Calculated properties

hcp-Ru STGB (202̄1)[12̄10] with C solute, most stable interstitial site, solute coverage of 1 atom per 0.72 nm² by r²SCAN (remark: this method missed its lab check) → E_seg vs. interstitial solute in bulk Ru (E_seg < 0: segregation favored) -1.26 eV